AlMgO5P (P21/c) by r²SCAN => average atomic basin volume of magnesium from Bader analysis 5.1 Å3, average atomic basin volume of aluminum from Bader analysis 3.5 Å3, average atomic basin volume of phosphorus from Bader analysis 2.7 Å3, average atomic basin volume of oxygen from Bader analysis 16.8 Å3
CuFeIrS4 (Imma) by r²SCAN => copper electric field gradient (V_zz) -1.05 ×10²¹ V/m², EFG asymmetry (Cu) 0.38, Cu quadrupolar coupling constant C_Q (absolute value) 5.60 MHz, position of the highest-frequency peak in the copper NQR spectrum 2.87 MHz, iron electric field gradient (V_zz) -10.5 ×10²¹ V/m², EFG asymmetry (Fe) 0.82
PrRe4Si2 (Cmmm) by r²SCAN => intraband plasma frequency 3.53 eV, square root of the mean-square Fermi velocity 3.73 ×10⁵ m/s, ρ_0λ product 16.1 ×10⁻¹⁶ Ω m², lowest Drude plasma frequency 2.22 eV, largest principal value of ω_p 4.27 eV, product of resistivity and electron mean free path along the most favourable axis 11.3 ×10⁻¹⁶ Ω m²
Pt3GaB (R32) by r²SCAN => CIELAB lightness L* 81, CIELAB a* -1, b* (CIELAB color) 7, chroma in the CIE L*a*b* colour space 7
GaSnV6 (Amm2) by r²SCAN => ⟨q_Bader⟩(V) 0.35 e, ⟨q_Bader⟩(Ga) -0.95 e, ⟨q_Bader⟩(Sn) -1.16 e
OSc3Zn (C2/m) by r²SCAN => shortest Sc–O distance 2.05 Å, shortest Sc–Zn distance 2.86 Å
GeIn2Na2S6 (Cc) by r²SCAN+rVV10 => ratio of bulk modulus to shear modulus 2.40, longitudinal sound velocity 3.47 km/s, S-wave velocity V_S 1.79 km/s, Debye-averaged speed of sound 2.01 km/s, θ_D 205 K, minimum phonon thermal conductivity 0.46 W/mK
Tl3VS4 (I-43m) by r²SCAN+rVV10 shifted to the HSE06 gap => optical absorption coefficient for vertical transitions at a wavelength of 589 nm 0.00 per μm, ideal solar cell efficiency for a 0.5 μm thick absorber with direct absorption only 8.2 %
BaIn3Sn (Cmcm) by r²SCAN => Ba 5p orbital occupancy per atom 6.0, centre of gravity of the occupied Ba 5p states with respect to the Fermi energy -14.70 eV, In 5s orbital occupancy per atom 1.2, centre of gravity of the occupied In 5s states with respect to the Fermi energy -5.65 eV, In 5p orbital occupancy per atom 2.2, centre of gravity of the occupied In 5p states with respect to the Fermi energy -3.20 eV
BaSrAu4 (P6/mmm) by r²SCAN => average atomic basin volume of barium from Bader analysis 26.9 Å3, average atomic basin volume of strontium from Bader analysis 18.6 Å3, average atomic basin volume of gold from Bader analysis 29.0 Å3
GeMg2P2Rh5 (P4/mbm) by r²SCAN => small-sphere absorption in water over the 400–700 nm range 16 μm²/μm³, small-sphere absorption in water over the 700–1350 nm range 5.7 μm²/μm³
TiWP2 (Imm2) by r²SCAN (remark: metallic, and in good metals electrons carry most of the heat) => ratio of bulk modulus to shear modulus 1.63, longitudinal sound velocity 6.56 km/s, S-wave velocity V_S 3.81 km/s, Debye-averaged speed of sound 4.23 km/s, θ_D 514 K, minimum phonon thermal conductivity 1.3 W/mK